DFT results

## triclinic Fe10O11 [P-1, triclinic]
r²SCAN+U results
elastic constant (C44): 62.5 GPa
elastic constant (C55): 68.1 GPa
elastic constant (C66): 66.6 GPa
elastic constant (C14): -8.6 GPa
elastic constant (C15): -8.9 GPa
elastic constant (C16): 16.7 GPa